DFT results

When Ti4C3N in No. 221 is calculated with revPBE (remark: doubtful: it includes the strain energy of another functional's geometry), the formation energy is -1.15 eV/atom.

We ran DFT (PBEsol) on ZrNbC2 in No. 129 (2/2 SL) and found that its phonon-limited resistivity at 300 K is 32.5 μΩ cm. As measured, Zr0.5Nb0.5C (alloy, Fm-3m) has a resistivity of 68 μΩ cm (before irradiation).

When zinc silicon nitride in No. 156 (+2% isotropic strain within the (10-10) plane) is calculated with PET-OMAD-S (machine-learned potential), the volume is 10.7 Å³/atom.

When Zn2SeTe in No. 115 (P = 4 GPa) is calculated with LAK, the calculated band gap is 2.00 eV. Experimentally, ZnSe0.5Te0.5 (alloy, F-43m) at ambient pressure has a band gap of 2.12 eV.

We ran DFT (PBEsol) on LuScP2O8 in No. 119 and found that its bulk modulus is 160 GPa.

We ran DFT (PBEsol) on MgZn2S2Se in No. 119 and found that its bulk modulus is 67 GPa.

When rhombohedral perovskite lanthanum aluminum oxide (P = 2 GPa) is calculated with DFT (PBEsol), the lattice constant a is 5.341 Å, the lattice constant c is 13.02 Å, the density is 6.625 g/cm³, the mean distance to the nearest neighbour is 2.013 Å, the shortest distance from Al to its first shell of neighbours is 1.894 Å and the longest distance from Al to its first shell of neighbours is 1.894 Å. When LaAlO3 (perovskite, R-3c) at ambient pressure is measured, the density is 6.532 g/cm³ (from unit-cell volume). When LaAlO3 (pseudocubic perovskite, R-3c) at ambient pressure is measured, a = 3.792 Å (single crystal, pseudocubic cell).

We ran HSE06@PBE on rocksalt sodium iodide and found that its calculated band gap is 4.66 eV. Experiment gives it a band gap of 5.9 eV (rock salt, mostly low-temperature values).